tetragonal lutetium nickel phosphide LuNi$_{4}$P$_{2}$ in P4$_{2}$/mnm was studied in r2SCAN meta-GGA, where its average partial charge on lutetium by Bader partitioning equals 1.71 e, its average partial charge on nickel by Bader partitioning equals -0.02 e and its average partial charge on phosphorus by Bader partitioning equals -0.82 e.
Within r2SCAN meta-GGA, orthorhombic TlK$_{3}$P$_{2}$O$_{7}$ in C222$_{1}$ is found to have an average partial charge on potassium by Bader partitioning of 0.87 e, an average partial charge on thallium by Bader partitioning of 0.80 e, an average partial charge on phosphorus by Bader partitioning of 3.84 e and an average partial charge on oxygen by Bader partitioning of -1.59 e.
Within r²SCAN+rVV10, AuI7 in P-1 is found to have an average partial charge on gold by Bader partitioning of 0.13 e and an average partial charge on iodine by Bader partitioning of -0.02 e.
hexagonal YPd$_{3}$Cu$_{2}$ intermetallic in P6/mmm was studied in r2SCAN meta-GGA, where its average partial charge on yttrium by Bader partitioning equals 1.87 e, its average partial charge on palladium by Bader partitioning equals -0.58 e and its average partial charge on copper by Bader partitioning equals -0.06 e.
davidlloydite (Zn$_{3}$(AsO$_{4}$)$_{2}$·4H$_{2}$O) was studied in r2SCAN meta-GGA, where its average partial charge on zinc by Bader partitioning equals 1.40 e, its average partial charge on hydrogen by Bader partitioning equals 0.64 e, its average partial charge on arsenic by Bader partitioning equals 2.83 e and its average partial charge on oxygen by Bader partitioning equals -1.25 e.
triclinic C$_{9}$H$_{9}$ClN$_{2}$O$_{2}$ in P$\bar{1}$ was studied in r²SCAN+rVV10, where its average partial charge on carbon by Bader partitioning equals 0.50 e, its average partial charge on hydrogen by Bader partitioning equals 0.07 e, its average partial charge on oxygen by Bader partitioning equals -1.19 e, its average partial charge on nitrogen by Bader partitioning equals -1.29 e and its average partial charge on chlorine by Bader partitioning equals -0.22 e.
Within r²SCAN+rVV10, CaY5Bi6 in C2/m is found to have an average partial charge on calcium by Bader partitioning of 1.38 e, an average partial charge on yttrium by Bader partitioning of 1.70 e and an average partial charge on bismuth by Bader partitioning of -1.65 e.
BaPdZn2 in R-3m was studied in r2SCAN meta-GGA, where its average partial charge on barium by Bader partitioning equals 1.20 e, its average partial charge on palladium by Bader partitioning equals -1.00 e and its average partial charge on zinc by Bader partitioning equals -0.10 e.
monoclinic NaFe$_{2}$Mo$_{2}$O$_{8}$(OH)·H$_{2}$O in Cm was studied in r²SCAN+U, where its average partial charge on sodium by Bader partitioning equals 0.91 e, its average partial charge on iron by Bader partitioning equals 1.54 e, its average partial charge on molybdenum by Bader partitioning equals 2.75 e, its average partial charge on oxygen by Bader partitioning equals -1.14 e and its average partial charge on hydrogen by Bader partitioning equals 0.65 e.
Within r2SCAN meta-GGA, orthorhombic SrRuAl$_{4}$ intermetallic in Pmma is found to have an average partial charge on strontium by Bader partitioning of 1.31 e, an average partial charge on ruthenium by Bader partitioning of -4.72 e and an average partial charge on aluminum by Bader partitioning of 0.85 e.
Within r²SCAN+rVV10, monoclinic tantalum tungsten sulfide Ta$_{2}$WS$_{6}$ in C2/m is found to have an average partial charge on tantalum by Bader partitioning of 2.02 e, an average partial charge on tungsten by Bader partitioning of 1.30 e and an average partial charge on sulfur by Bader partitioning of -0.89 e.
Within r2SCAN meta-GGA, orthorhombic lanthanum rhodium germanide La$_{2}$RhGe$_{3}$ in Pmm2 is found to have an average partial charge on lanthanum by Bader partitioning of 1.55 e, an average partial charge on rhodium by Bader partitioning of -1.06 e and an average partial charge on germanium by Bader partitioning of -0.68 e.